crystal, space group, case, theory, result
NaLiAsPN4, I-4, -, LAK, electron effective mass m* 0.54 m0
CGa4, "P-43m, #215", at 8 GPa, GGA-PBEsol, density of states within about 0.2 eV of the Fermi energy 0.308 states/eV per atom